First-principles data

In2TeSe2 (Cc) by r²SCAN+rVV10 -> shear modulus 15 GPa, Young's modulus (Y) 38 GPa
LiMgCuAl (F-43m) by r²SCAN -> shear modulus 53 GPa, Young's modulus (Y) 127 GPa
Na6Si2Se7 (C2/c) by r²SCAN+rVV10 -> shear modulus 12 GPa, Young's modulus (Y) 32 GPa
Al2Si2O7 (C2/c) by r²SCAN -> shear modulus 88 GPa, Young's modulus (Y) 220 GPa
rock-salt HoTe (Fm-3m) by r²SCAN -> shear modulus 26 GPa, Young's modulus (Y) 70 GPa
NbSiO4 (Pnma) by r²SCAN -> shear modulus 77 GPa, Young's modulus (Y) 193 GPa
Zr2Ni6Cu (C2/m) by r²SCAN -> shear modulus 78 GPa, Young's modulus (Y) 206 GPa
As8Se3 (R-3m) by r²SCAN+D4 -> shear modulus 23 GPa, Young's modulus (Y) 57 GPa
HfZr (P-6m2) by r²SCAN+rVV10 -> shear modulus 53 GPa, Young's modulus (Y) 136 GPa
VMo (Cmmm) by r²SCAN -> shear modulus 75 GPa, Young's modulus (Y) 203 GPa
Zr2TaGe2 (P4/mbm) by r²SCAN -> shear modulus 101 GPa, Young's modulus (Y) 248 GPa
HfZr2Bi3 (Cmcm) by r²SCAN -> shear modulus 54 GPa, Young's modulus (Y) 135 GPa
Mg3Rh2Hg (P4/mmm) by r²SCAN -> shear modulus 50 GPa, Young's modulus (Y) 129 GPa
MgMnTiS4 (Imma) by r²SCAN -> shear modulus 24 GPa, Young's modulus (Y) 66 GPa
Ta11NbN12 (R32) by r²SCAN -> shear modulus 255 GPa, Young's modulus (Y) 619 GPa
Sb2F7 (P21/m) by r²SCAN -> shear modulus 10 GPa, Young's modulus (Y) 26 GPa
W3MnB4 (Pmm2) by r²SCAN -> shear modulus 208 GPa, Young's modulus (Y) 512 GPa
Y4Ti3SnO14 (R-3m) by r²SCAN -> shear modulus 108 GPa, Young's modulus (Y) 274 GPa
K3TeCl (Pnma) by r²SCAN+rVV10 -> shear modulus 6 GPa, Young's modulus (Y) 15 GPa
Pb15WS48 (P1) by r²SCAN+rVV10 -> shear modulus 9 GPa, Young's modulus (Y) 23 GPa
Li2CdGeSe4 (Pmn21) by r²SCAN+rVV10 -> shear modulus 14 GPa, Young's modulus (Y) 38 GPa
BaZnSnS4 (Fdd2) by r²SCAN+rVV10 -> shear modulus 19 GPa, Young's modulus (Y) 49 GPa
Sc6Pt5Ag (Immm) by r²SCAN -> shear modulus 35 GPa, Young's modulus (Y) 98 GPa
MnFe3Co4 (Im-3m) by r²SCAN -> shear modulus 126 GPa, Young's modulus (Y) 314 GPa
chalcopyrite CuBS2 by r²SCAN -> shear modulus 69 GPa, Young's modulus (Y) 175 GPa
Li5Ni3Mn2O10 (P-1) by r²SCAN+U -> shear modulus 81 GPa, Young's modulus (Y) 202 GPa
Sr3MoO6 (R-3) by r²SCAN -> shear modulus 38 GPa, Young's modulus (Y) 101 GPa
SrIn2 (P63/mmc) by r²SCAN+rVV10 -> shear modulus 34 GPa, Young's modulus (Y) 79 GPa
ErFeIr (Imma) by r²SCAN -> shear modulus 67 GPa, Young's modulus (Y) 175 GPa
Mg4VO5 (I4/m) by r²SCAN+U+rVV10 -> shear modulus 131 GPa, Young's modulus (Y) 315 GPa
Lu4Zr3O12 (P-1) by r²SCAN -> shear modulus 82 GPa, Young's modulus (Y) 212 GPa
Zr2NbB6 (P6/mmm) by r²SCAN -> shear modulus 229 GPa, Young's modulus (Y) 531 GPa